At the HSE12s level, InB3N4 (P3m1) shows a computed band gap of 1.14 eV. At the HSE06 level, a (101) surface slab of RuIrCu (about 10 Å thick, with Ag for the outermost Cu) shows a computed band gap of 0.00 eV.